Calculated properties

Q: What does vdW-DF3-opt2 give for Ge3 Si3 Sn2 [Pm, no. 6]?
A: The SnGe$_{3}$–SnSi$_{3}$ mixing energy (Pmn21 endmembers as reference) is 13.72 meV atom⁻¹.